{"formula": "a-InGaZnO₄ model prepared by cooling at 270 K/ps", "case": "O atom (bonded to 2 Ga and 1 Zn; 3.41 Å from the defect) at an O vacancy holding one H (charge -1; as H on metal; the missing O was bonded to 2 In, 1 Ga and 1 Zn; nearest metals Zn at 1.8 Å, In at 1.8 Å, Ga at 1.9 Å, In at 2.7 Å and Ga at 3.3 Å)", "xc": "HSE06 on r2SCAN geometries", "remark": "such values missed their lab check; a learned potential made the glass; it may ionize in a larger cell; metals trap two of the electrons, and in HSE06 such forms are almost never as stable as charge +1; includes a lasting rearrangement of the glass", "¹⁷O quadrupole coupling constant (C_Q) [MHz]": 5.01}
{"formula": "amorphous In-Zn-O with In:Zn = 1:1", "case": "O atom (bonded to 2 In and 1 Zn; 3.18 Å from the defect) at interstitial H (charge -1; as H on metal; nearest metals In at 1.8 Å, Zn at 2.3 Å, Zn at 2.7 Å, Zn at 2.9 Å and Zn at 3.0 Å)", "xc": "LAK on r2SCAN geometries", "remark": "such values missed their lab check; a learned potential made the glass; usually not the lowest form at this charge; includes a lasting rearrangement of the glass", "¹⁷O quadrupole coupling constant (C_Q) [MHz]": 3.23}
{"formula": "amorphous In-Zn-O with In:Zn = 5:1", "case": "O atom (bonded to 3 In at 2.07 to 2.11 Å), undefected host, quenched structure no. 1", "xc": "LAK on r2SCAN geometries", "remark": "such values missed their lab check; a learned potential made the glass", "¹⁷O quadrupole coupling constant (C_Q) [MHz]": 7.53}
{"formula": "amorphous In-Ga-Zn oxide (In:Ga:Zn = 4:1:1)", "case": "O atom (bonded to 2 Ga and 1 Zn; 3.21 Å from the defect) at interstitial H (charge +1; as a hydroxyl; nearest metals Zn at 2.5 Å, In at 2.6 Å, Ga at 2.6 Å, In at 2.7 Å and In at 3.0 Å)", "xc": "HSE06 on r2SCAN geometries", "remark": "such values missed their lab check; a learned potential made the glass", "¹⁷O quadrupole coupling constant (C_Q) [MHz]": 4.33}
{"formula": "non-crystalline In–Ga–Zn oxide with [In]:[Ga]:[Zn] = 1:1:4", "case": "O atom (bonded to 2 In and 1 Ga; 3.36 Å from the defect) at an O vacancy holding one H (charge -1; as H on metal; the missing O was bonded to 4 Zn; nearest metals Zn at 1.5 Å, Zn at 1.7 Å, In at 2.1 Å, Zn at 2.7 Å and Zn at 3.3 Å)", "xc": "r2SCAN", "remark": "such values missed their lab check; a learned potential made the glass; it may ionize in a larger cell; metals trap two of the electrons, and in HSE06 such forms are almost never as stable as charge +1", "¹⁷O quadrupole coupling constant (C_Q) [MHz]": 4.74, "asymmetry parameter of the nuclear quadrupole interaction": 0.17}
{"formula": "non-crystalline In–Ga–Zn oxide with [In]:[Ga]:[Zn] = 1:3:6", "case": "O atom (bonded to 1 Ga and 2 Zn; 3.40 Å from the defect) at interstitial H (charge -1; as H on metal; nearest metals Zn at 1.7 Å, Zn at 1.7 Å, Zn at 2.9 Å, Ga at 3.0 Å and Zn at 3.3 Å)", "xc": "LAK on r2SCAN geometries", "remark": "such values missed their lab check; a learned potential made the glass; usually not the lowest form at this charge; includes a lasting rearrangement of the glass; the sign means little, as η is near 1", "¹⁷O quadrupole coupling constant (C_Q) [MHz]": -3.93}
{"formula": "amorphous Ga2O3", "case": "O atom (bonded to 3 Ga; 3.98 Å from the defect) at an O vacancy (charge 0; the missing O was bonded to 3 Ga; nearest metals Ga at 1.5 Å, Ga at 1.7 Å, Ga at 2.0 Å, Ga at 2.8 Å and Ga at 3.1 Å)", "xc": "HSE06 on r2SCAN geometries", "remark": "such values missed their lab check; a learned potential made the glass", "¹⁷O quadrupole coupling constant (C_Q) [MHz]": 4.70}
{"formula": "non-crystalline In–Ga–Zn oxide with [In]:[Ga]:[Zn] = 4:2:3", "case": "O atom (bonded to 4 In; 3.91 Å from the defect) at interstitial H (charge +1; as a hydroxyl; nearest metals Zn at 2.5 Å, Zn at 2.7 Å, Zn at 2.8 Å, In at 2.9 Å and Ga at 3.6 Å)", "xc": "HSE06 on r2SCAN geometries", "remark": "such values missed their lab check; a learned potential made the glass", "¹⁷O quadrupole coupling constant (C_Q) [MHz]": 1.56}
{"formula": "non-crystalline In–Ga–Zn oxide with [In]:[Ga]:[Zn] = 2:1:1", "case": "O atom (bonded to 1 In and 2 Ga; 2.65 Å from the defect) at an O vacancy holding two H (charge 0; as two H on metals; the missing O was bonded to 1 In, 1 Ga and 2 Zn; nearest metals In at 1.9 Å, Ga at 2.0 Å, Zn at 2.1 Å, Zn at 2.2 Å and Zn at 3.6 Å)", "xc": "HSE06 on r2SCAN geometries", "remark": "such values missed their lab check; a learned potential made the glass; the sign means little, as η is near 1", "¹⁷O quadrupole coupling constant (C_Q) [MHz]": 4.66}
{"formula": "amorphous In-Ga-O with In:Ga = 1:1", "case": "O atom (bonded to 1 In and 2 Ga; 3.88 Å from the defect) at interstitial H (charge +1; as a hydroxyl; nearest metals Ga at 2.4 Å, In at 2.7 Å, Ga at 3.0 Å, Ga at 3.0 Å and In at 3.1 Å)", "xc": "LAK on r2SCAN geometries", "remark": "such values missed their lab check; a learned potential made the glass", "¹⁷O quadrupole coupling constant (C_Q) [MHz]": 4.77}
{"formula": "amorphous In-Ga-Zn oxide (In:Ga:Zn = 1:1:2)", "case": "O atom (bonded to 1 In and 3 Zn at 2.00 to 2.12 Å), defect-free, quenched sample 2", "xc": "r2SCAN", "remark": "such values missed their lab check; a learned potential made the glass", "¹⁷O quadrupole coupling constant (C_Q) [MHz]": 4.45, "asymmetry parameter of the nuclear quadrupole interaction": 0.16}
{"formula": "non-crystalline In–Ga–Zn oxide with [In]:[Ga]:[Zn] = 1:2:1", "case": "O atom (bonded to 2 In and 1 Ga at 1.85 to 2.26 Å), undefected host, quenched structure no. 2", "xc": "r2SCAN with semicore states", "remark": "such values missed their lab check; a learned potential made the glass", "¹⁷O quadrupole coupling constant (C_Q) [MHz]": 3.57}
{"formula": "amorphous In-Ga-Zn oxide (In:Ga:Zn = 5:1:3)", "case": "O atom (bonded to 3 In and 1 Zn; to 3 In without the defect; 3.87 Å from the defect) at interstitial H (charge +1; as a hydroxyl; nearest metals Zn at 2.4 Å, In at 2.6 Å, Ga at 2.6 Å, In at 2.8 Å and In at 3.1 Å)", "xc": "HSE06 on r2SCAN geometries", "remark": "such values missed their lab check; a learned potential made the glass; the sign means little, as η is near 1", "¹⁷O quadrupole coupling constant (C_Q) [MHz]": -2.75}